Computed values

formula  space group  method  electronic dielectric constant  vibrational part of the static dielectric constant  refractive index  birefringence  reflectance in the transparent region below the gap  electronic polarizability [Å³ per formula unit]
Cu2MgF8  P21/c  r2SCAN  2.81  2.27  1.68  0.333  0.064  11.7